CdZn5S5Se (space group P3m1); Stillinger-Weber (force field); atomic volume 21.1 Å³ per atom